First-principles data

compound; case; method; remark; d_min(Mo_molecule–H_inhibitor) [Å]; z(Mo, precursor) − z(top heavy atom, undisturbed layer) [Å]; net QTAIM (Bader) charge of the adsorbed species [e]
clean molybdenum (110) surface; "MoO2Cl2 adsorbed on a full inhibitor layer of butyl(dimethylamino)dimethylsilane (bound by SiMe2(nBu)(NMe2) → SiC8H20N* + ½ H2; 2.0 per nm²), supercell area of 1.54 nm²"; r²SCAN+rVV10; the adsorbed precursor is ionized, so this holds only at about one per cell; 2.92; -0.8; -0.70
hydroxylated monoclinic ZrO2 (-111) surface with a bridging OH density of 4.5 nm⁻²; "MoO2Cl2 adsorbed on a full inhibitor layer of trimethoxy(propyl)silane (bound by Si(nPr)(OMe)3 + H* → SiC5H13O2* + CH4O; 2.3 per nm²), supercell area of 1.33 nm²"; r²SCAN+rVV10; -; 3.21; 0.8; -0.02
bare TiN(100); "MoO2Cl2 adsorbed on a full inhibitor layer of 1-hexyne (bound by BuCCH → C6H9* + ½ H2; 5.6 per nm²), less one molecule per cell,, 1.78 nm² cell"; r²SCAN+rVV10; it binds more strongly between the inhibitors; 3.18; 0.6; -0.31
clean cobalt (0001) surface; "MoO2Cl2 adsorbed on a full inhibitor layer of acetic acid (bound by AcOH → C2H3O2* + ½ H2; 6.8 per nm²), supercell area of 1.47 nm²"; r²SCAN+rVV10; the adsorbed precursor is ionized, so this holds only at about one per cell; 3.09; 3.0; -0.48
pristine C54-TiSi2(001); "MoO2Cl2 adsorbed on a full inhibitor layer of acetylacetone (enol) (bound by Hacac → C5H7O2* + H*; 2.6 per nm²), supercell area of 1.57 nm²"; r²SCAN+rVV10; "the adsorbed precursor is ionized, so this holds only at about one per cell; the slab has a lower form"; 2.82; 0.8; -0.66
a-SiO2 (4.1 OH/nm²); "MoO2Cl2 adsorbed on a full inhibitor layer of (dimethylamino)trimethylsilane (bound by SiMe3(NMe2) + H* → SiC3H9* + C2H7N; 2.8 per nm²), supercell area of 1.45 nm²"; r²SCAN+rVV10; "one patch of a glass that a learned potential made; the slab has a lower form"; 3.14; 0.7; -0.02
amorphous Si3N4 with 4.3×10¹⁴ cm⁻² NH2 and 4.3×10¹⁴ cm⁻² NH; "bis(cyclopentadienyl)dihydridomolybdenum adsorbed on a full inhibitor layer of acetylacetone (enol) (bound by Hacac + NH2* → C5H7O2* + NH3; 3.4 per nm²), less one molecule per cell,, supercell area of 1.16 nm²"; r²SCAN+rVV10; "one patch of a glass that a learned potential made; the slab has a lower form"; 3.26; 1.7; 0.02